Formula; Case; Theory; Remark; Angle between the chain axis and the surface normal [deg]
bare Ni(111) substrate; ordered monolayer of the carboxylic acid C11H5F17O2 (R-COOH → RCOO* + ½ H2, R = 1H,1H,2H,2H-perfluorodecyl), packing density 2.75 molecules/nm², 1 per supercell; rev-vdW-DF2; "this kind of calculation missed its lab check; such tilts were far too large"; 45
uncovered (110) surface of SnO2 with the rutile structure; ordered monolayer of the sulfonic acid C12H26O3S (R-SO3H → RSO3* + H*, R = dodecyl, H* on a surface anion), packing density 2.33 molecules/nm², 1 per supercell; rev-vdW-DF2; "this kind of calculation missed its lab check; sensitive to the slab's thickness; such tilts were far too large"; 65
bare WC(0001), ending in W; ordered monolayer of the amine C10H6F17N (R-NH2 → RNH2*, R = 1H,1H,2H,2H-perfluorodecyl), packing density 3.42 molecules/nm², 1 per supercell; rev-vdW-DF2; "this kind of calculation missed its lab check; such tilts were far too large"; 32
bare anatase TiO2(101) slab; ordered monolayer of the thiol C7H8S (R-SH → RS* + H*, R = benzyl, H* on a surface anion), packing density 2.58 molecules/nm², 1 per supercell; rev-vdW-DF2; "this kind of calculation missed its lab check; such tilts were far too large; protons moved, so the layer isn't quite the equation's product"; 71